SCAN+rVV10 run on Mg2Ir3Zn3 (Amm2), (010) surface, 11.8 Å film finished: density of electronic states g(E) within roughly 0.2 eV on either side of the Fermi level = 0.512 states/eV per atom
PBEsol run on monoclinic In₂Sc₃Se₆(010) slab (C2/m), 17.3-Å-thick slab finished: density of electronic states g(E) within roughly 0.2 eV on either side of the Fermi level = 0.334 states/eV per atom
HSE06+D3(BJ) run on monoclinic PtSn₂TaSe₈ (Pm), two-dimensional structure, layer number N = 1 finished: density of electronic states g(E) within roughly 0.2 eV on either side of the Fermi level = 0.203 states/eV per atom
HSE06 run on Pt₂MgCa₂, (100)-oriented slab, around 9 angstroms thick, outermost calcium swapped out for cadmium (remark: doubtful) finished: density of electronic states g(E) within roughly 0.2 eV on either side of the Fermi level = 0.290 states/eV per atom
OFR2 run on tetragonal Sn₄CuCo(101) slab (P4/mmm), 14.4-Å-thick slab finished: density of electronic states g(E) within roughly 0.2 eV on either side of the Fermi level = 0.485 states/eV per atom
vdW-DF2 run on monoclinic Mo₆TaTi₂(100) slab (C2/m), 7.7-Å-thick slab finished: density of electronic states g(E) within roughly 0.2 eV on either side of the Fermi level = 1.154 states/eV per atom
r2SCAN run on rhombohedral InTi₂S(112̄0) slab (R3m), 5.0-Å-thick slab finished: density of electronic states g(E) within roughly 0.2 eV on either side of the Fermi level = 0.522 states/eV per atom
HISS+SOC run on Sn₃PdBa, (100)-oriented slab, around 10 angstroms thick, outermost palladium swapped out for gold (remark: doubtful) finished: density of electronic states g(E) within roughly 0.2 eV on either side of the Fermi level = 0.230 states/eV per atom